Computed values

crystal & symmetry & theory & remark & E_mix (ref. Ga3AlPAs3 and Ga3AlNAs3, both Pmm2) [meV per atom] \\
\hline
Ga6Al2PNAs6 & Amm2 & MS0 & doubtful: it includes the strain energy of another functional's geometry & -1.891 \\